Simulation summary

Formula & Space group & System & Method & Remark & Result \\
\hline
C3 Cu2 S3 & P1̄, #2 & - & PET-OMAD-S (machine-learned potential) & - & E_form 0.05 eV atom⁻¹ \\
Fe2 In1 Si1 & P4/mmm, #123 & - & HSE06 hybrid DFT & doubtful: the cell isn't fully relaxed & magnetization M 1.23 μ_B/atom \\
S1 Se5 Sn2 Ta1 & P3m1, #156 & - & rev-vdW-DF2 & - & N(E) within ~0.2 eV of E_F 0.284 states/eV per atom \\
S3 Se5 Sn3 Zr1 & Cm, #8 & - & r2SCAN+D3(BJ) & - & ρ 5.190 g/cc; average nearest-neighbor distance 2.624 Å; unit-cell parameter a 25.16 Å; lattice constant b 3.752 Å; lattice constant c 6.552 Å; β (conventional cell) 103.9 degrees \\
Al1 As1 In2 P2 & P3m1, #156 & +0.8% (0001) biaxial strain & DFT (PBEsol) & - & theoretical minimum direct band gap 0.539 eV \\
As1 Cr1 Ir5 & P4/mmm, #123 & - & PET-OMat-S (machine-learned potential) & without LO-TO splitting & maximum zone-center phonon frequency (no LO-TO splitting) 260 1/cm \\
Ag1 Cr1 Zr2 & P4/mmm, #123 & - & vdW-DF3-opt2 & - & V/N 18.3 Å³/atom \\
Mg1 Sb1 Se3 & R3̄, #148 & - & TM & doubtful & average electron effective mass 0.51 mₑ \\
VTi5Al2 & R-3m & - & r2SCAN meta-GGA & - & magnetization M 0.51 μ_B/atom \\
Au6Ge5 & C2/m & on the lattice of Au6Sn5 & DFT (PBEsol) & - & average nearest-neighbor distance 2.696 Å; average first-shell bond length around the Ge site 2.954 Å \\
Co1 Gd1 Ge3 & I4mm, #107 & - & r2SCAN meta-GGA & - & shear sound speed (polycrystalline) 2.600 km s⁻¹; θ_D from elastic constants 331.6 K \\
Ir4 Mn1 Ta3 & Cmmm, #65 & - & r2SCAN meta-GGA & - & N(E) within ~0.2 eV of E_F 0.512 states/eV per atom; spin polarization P close to the Fermi level -6.81 %; maximum site-projected spin moment 2.875 μ_B \\